{"formula": "monoclinic Hf2Se4Te2Ti", "sg": "C2/m", "xc": "r²SCAN+D3(BJ)", "lattice constant a [Å]": 14.69, "lattice constant b [Å]": 3.749, "lattice constant c [Å]": 8.993, "density [g/cm³]": 6.862, "mean distance to the nearest neighbour [Å]": 2.657, "β of the conventional cell [°]": 107.5}